Computed values

HSE run on Ba2LaO6Ru [R-3], Cl incorporated on the O sublattice, 1-in-18 replacement (remark: not the ground state) finished: computed occupied-unoccupied gap = 0.429 eV, total spin magnetic moment of the cell = 8 μB, max. atomic spin moment ms = 2.206 μB
r²SCAN run on SeTeZr, neutral antisite Te on the Se sublattice in a sheet, supercell of 48 atoms finished: computed occupied-unoccupied gap = 0.150 eV